Formula	Case	Theory	Remark	Trap energy ET − EV for the +4/+2 transition, with respect to the a-InGaZnO4 valence band [eV]
V_O–2H complex near the interface of a-Al2O3 on a-InGaZnO4	2.5 Å into the amorphous InGaZnO4 from interface 2	HISS	one site in one model; the glass itself may hold the carrier; the passivant doesn't stay bonded at the defect; includes a wider rearrangement of the stack; an unsure charge correction; the same calculation in HSE06 missed its lab check	2.67